First-principles data

We ran PBEsol on Ag2TaNbO6 (R3, no. 146) and found that its calculated electronic band gap is 1.6 eV.

We ran LAK on cesium silver antimony iodide (Cs2AgSbI6) (Fm-3m, no. 225) and found that its average volume per atom is 46 Å3/atom.

We ran PBE on barium cadmium tantalate (Ba3CdTa2O9) (P-3m1, no. 164) (biaxially strained by +0.75% in the (0001) plane) and found that its strain along the (0001) plane normal is -0.573 %.

We ran PBE on a sheet of GeSb2Se4 and found that its ⟨dNN⟩ is 2.789 angstrom, its thickness between the outermost atoms is 10.57 angstrom, its lattice constant a is 4.017 angstrom and its first-shell ⟨d⟩ at the Se site is 2.924 angstrom.

When W3MoSSe7 (P3m1) (-1% biaxial strain in the (0001) plane) is calculated with optB88-vdW, the effective mass of electrons is 0.51 mₑ.

We ran LDA on Mg3S2Se (P-3m1) (-1% biaxial strain in the (11-20) plane) (remark: without LO-TO splitting) and found that its top zone-centre optical mode is 378 cm^-1.

We ran PBE on Ge4S7Se (R3m, no. 160) (remark: without LO-TO splitting) and found that its top zone-centre optical mode is 339 cm^-1.

We ran HSE06 on Sn3SiO8 (Cmmm, no. 65) and found that its calculated electronic band gap is 2.7 eV.

We ran PBE+D3(BJ) on Ca6SnGeO2 (P4/mmm, no. 123) (biaxially strained by -1.2% in the (001) plane) and found that its average volume per atom is 21 Å3/atom.

When AlSb (Cmcm) is calculated with LDA, the density of electronic states g(E) within roughly 0.2 eV on either side of the Fermi level is 0.423 states/eV per atom and the average vF is 7.188 10⁵ m/s.

When HfZrRe2Si2 (Amm2, no. 38) is calculated with r2SCAN, the density of electronic states g(E) within roughly 0.4 eV on either side of the Fermi level is 0.237 states/eV per atom.

We ran PBE on Ga3AlPAs3 (Amm2, no. 38) (uniaxial strain ε = +0.8% along [010]) and found that its calculated electronic band gap is 0.6 eV.

When ZrNbF6 (Fm-3m) is calculated with PBE, the average volume per atom is 18 Å3/atom.

When MgCdZn2S4 (P3m1) (-1.5% uniaxial strain along [11-20]) is calculated with PBE+D3(BJ), the average volume per atom is 22 Å3/atom.

We ran PBE on a sheet of germanium monotelluride (GeTe) and found that its electron affinity (EA) is 3.4 eV.

When Sr2ZrRuO6 (P4/mbm, no. 127) (uniaxial strain ε = -1% along [110]) is calculated with LDA, the average lateral strain is 0.281 %.